DFT results

[PBEsol] Al1 Ga1 In2 O6 in Cm, (001) plane strained biaxially by +1.6%: d_max from Ga to its first coordination shell = 1.916 Å, out-of-plane strain normal to (001) = -0.515 %
[PBE] ordered W₀.₅Mo₀.₅O₃ in Pmma: unit cell dimension a = 7.540 Å, unit-cell edge length b = 7.539 Å, lattice parameter c = 4.066 Å, calculated density = 5.399 g/cm^3, average nearest-neighbor distance ⟨dNN⟩ = 1.822 Å
[TPSS] Ba1 Mn2 O5 Sr1 in Pmc2₁, spin polarization neglected (remark: doubtful: it includes the strain energy of another functional's geometry): ΔE vs. FM start = 1512 meV per Mn atom
[PBE+SOC] S4 Sn1 Ti1, sheet, biaxial in-plane strain ε = +3%: ionisation energy = 6.60 eV
[PET-OMat-S (machine-learned potential)] CoNiCu in P3m1: cell volume per atom = 11.1 Å³/atom
[vdW-DF-C09] W2Se3Te in P-6m2, P3m1 order with 15% unlike pairs (remark: doubtful: it includes the strain energy of another functional's geometry): E_form = -0.35 eV atom⁻¹
[PBEsol] La3 Tl1 in Pm-3m, (001) plane strained biaxially by +2.4%: electronic density of states near the Fermi level (within about 0.2 eV) = 1.317 states/eV per atom, ⟨vF⟩ = 2.805 10⁵ m/s, elastic strain energy = 5.037 meV per atom, average in-plane normal stress (+ tensile, − compressive) = 1.246 GPa
[PBEsol] Nb2TiRe in P2/m, -1.2% biaxial strain in the (001) plane: softest optical mode frequency at q = 0 (negative if unstable) = 150.7 1/cm
[PBE] Cd3Pr in R-3m: unit cell dimension a = 5.199 Å, lattice parameter c = 12.81 Å, calculated density = 7.944 g/cm^3, average nearest-neighbor distance ⟨dNN⟩ = 3.181 Å, minimum first-shell distance around Cd = 3.180 Å, d_max from Cd to its first coordination shell = 3.221 Å
[r2SCAN] Al1 B1 N2 in P-6m2: CBM effective mass = 0.87 m_0
[PBEsol] Mn2 Te3 in R-3c, (0001) plane strained biaxially by -1.6%: unit cell dimension a = 6.552 Å, calculated density = 7.592 g/cm^3, d_max from Te to its first coordination shell = 2.620 Å, out-of-plane strain normal to (0001) = 1.060 %
[rigid-ion Morse (force field)] ordered Ge₀.₅Si₀.₅O₂ in Pmn2₁, (001) plane strained biaxially by +0.8%: elastic strain energy = 1.947 meV per atom, average in-plane normal stress (+ tensile, − compressive) = 4.411 GPa